[r2SCAN] Al6AgCuTa4 in C2/m, monoclinic: Ta-site bond length averaged over the 12 nearest neighbours = 2.825 angstrom